First-principles data

* wurtzite H4NF(10-10) surface, 7.5 Å slab: r2SCAN calculated band gap 6.41 eV
* Ni2O3(0001) surface [R-3c], 6.6 Å slab: PBE largest spin moment on one atom 1.080 μB, density of states at the Fermi level 0.262 states/eV per atom, spin polarisation near the Fermi level 54.32 %
* ZrTi2V2N5 [Immm]: SCAN density of states within about 0.4 eV of the Fermi level 0.594 states/eV per atom
* CoF2(100) surface [P42/mnm], 6.9 Å slab: PBEsol magnetic moment 1.00 μB per atom
* ScIn4GaN6 [C2/m], neutral N vacancy (next to 1 Ga, 3 In and 2 Sc), 24-atom cell, from the pure elements: MACE-MPA-0 (machine-learned potential) formation energy 1.78 eV
* TaWMo3P5 [P3m1], arsenic-on-phosphorus substitution (As_{P}) (site 4 of 5), substitution level 1/20: PBE (remark: doubtful: it includes the strain energy of another functional's geometry) substitution energy 1.02 eV
* cubic SrF2(311) surface [Fm-3m], 10.4 Å slab: r2SCAN electron affinity 1.03 eV
* BeCd4Se2Te3 [Cm], (010) surface, 4.3 Å film: r2SCAN calculated smallest direct gap 2.540 eV
* ordered Ge0.125Si0.875 [R3m], neutral lithium interstitial defect (Li_{i}), supercell size: 32 atoms: r2SCAN calculated widest gap near the Fermi level 0.736 eV, calculated gap between filled and empty levels 0.000 eV
* ordered AlP0.5As0.5(11-20) surface [P3m1], 6.0 Å slab: PBE ionization energy 5.56 eV
* Ni2Cu3(001) surface [Immm], 12.4 Å slab: PBEsol calculated band gap 0.00 eV
* ordered Sc0.75Al0.25N [Cmmm], neutral vacancy on the aluminum sublattice (V_{Al}), supercell size: 32 atoms: LDA mean outward shift of the defect site's first shell of neighbours 0.186 Å, largest shift of a host atom 0.196 Å
* ordered Sc0.5Al0.5N(11-20) surface [P3m1], 10.0 Å slab: HSE06 calculated smallest direct gap 3.266 eV
* Janus SnSSe, isolated sheet, number of layers: 2: PBE+D3(BJ) (remark: doubtful) ionization energy 6.34 eV
* GeS2 [C2/m]: r2SCAN+D3(BJ) lattice constant a 10.71 Å, lattice constant b 5.855 Å, lattice constant c 5.935 Å
* ordered InSe0.5S0.5 [P-3m1]: PBE+D3(BJ)-ATM lowest optical phonon at the zone centre (negative if imaginary) 18.59 cm⁻¹